crystal	symmetry	system	functional	remark	result
elpasolite CLLC	-	under an applied pressure of 2 GPa	PBEsol+D3(BJ)	without LO-TO splitting	maximum zone-center phonon frequency (no LO-TO splitting) 345 cm-1
PdZnPb8	C222	-	PET-OMAD-S (machine-learned potential)	-	lowest optical phonon frequency at Γ (imaginary shown as negative) 24.69 cm-1